We ran MS1 on the hexagonal AlAuHf (11-20) surface [P-6m2] (t_film = 4.4 Å) and found that its density of states within about 0.2 eV of the Fermi energy is 0.823 states/eV per atom.

When rhombohedral RuNbZr3 [R3m] is calculated with MS-PBEl, the density of states within about 0.4 eV of the Fermi energy is 0.914 states/eV per atom.

We ran HSEsol on the orthorhombic RuTi3 (100) surface [Immm] (t_film = 9.2 Å) (remark: doubtful: it includes the strain energy of another functional's geometry) and found that its surface energy is 2.7 J/m2.

We ran GGA-PBEsol on the (110) surface of Al2SiS [I-42d] (15.7 Å film) and found that its computed minimum vertical band gap is 0.610 eV.

We ran OFR2 on a B(C) center (site 4 of 4) in rhombohedral Ta4Hf3C7 [R-3m] (with 14.3% boron) and found that its density of states within about 0.4 eV of the Fermi energy is 0.256 states/eV per atom.

We ran HISS on the (110) surface of YRhPdIn [F-43m] (4.7 Å film) (remark: doubtful) and found that its WF is 3.5 eV.

When orthorhombic NiIr2 [Immm] is calculated with MACE-MPA-0 (machine-learned potential), the atomic volume is 13 Å^3/atom.

When the (010) surface of RbVO3 [Pbcm] (22.6 Å film) is calculated with HSE, the E_vac − E_VBM is 7.3 eV.